First-principles data

We ran HSE on the F_i–F_i complex in InGaZnO4 (IGZO) [P2/m, no. 10] (Ga and Zn ordered in rows, charge -1, spin 1/2, about Cs symmetry, nucleus: Zn with 6 O at 2.00 to 2.29 Å, 2.24 Å from the atom with the most spin) (remark: this charge is never the stable one; the isotropic part lacks core polarization) and found that its isotropic hyperfine coupling constant of ⁶⁷Zn is -21.2 MHz and its axial component (A∥ − A_iso)/2 of the ⁶⁷Zn hyperfine tensor is -1.56 MHz.

When In on Zn's site next to a vacancy of Zn in wurtzite ZnO [P63mc] (charge 0, spin 1/2, about C1 symmetry, nucleus: Zn with 4 O at 1.96 to 1.98 Å, 4.8 Å from the atom with the most spin) is calculated with HSE (remark: the isotropic part lacks core polarization), the isotropic hyperfine coupling constant of ⁶⁷Zn is -1.60 MHz and the axial component (A∥ − A_iso)/2 of the ⁶⁷Zn hyperfine tensor is 0.31 MHz.